Calculated properties

At the level of a mean-field microkinetic model on rev-vdW-DF2 (worse than guessing on published processes), thermal ALD of Ti5Si3 on Si/Ti-terminated Ti5Si3(0001) from TiCpCl3, then SiH2Cl2 (doses: 10 Pa for 2 s then 100 Pa for 10 s, with 5 s purges) (remark: this model missed its lab check; the model has no sink for the precursor's carbon, so any that stays limits growth; some by-products' volatility is assumed; no growth of Ti5Si3, with solid TiCl3 favoured; that may be false, as this functional puts deposition too far uphill) shows a net Si GPC at 100 °C of 0.00 atoms/nm² and a net Ti GPC at 100 °C of 0.00 atoms/nm².